Simulation summary

BaLaThCu$_3$Bi$_4$ in Cc, temperature: 300, bands: hse06, carriers: holes, doping: 19 by strained cells' stresses (r²SCAN+rVV10) -> AMSET input longitudinal modulus 124 GPa
Mn$_5$FeBi$_6$ in R$\bar{3}$ by DFT (PBEsol) -> minimum eigenvalue of the electron-phonon resistivity tensor ρ$_e$-ph at 300 K 19.13 μΩ·cm, mean current spin polarization ⟨P⟩ (e-ph scattering only) 87 %, magnitude of the average transport spin polarization (electron–phonon scattering only) 87 %, largest phonon-limited transport spin polarisation along any direction 90 %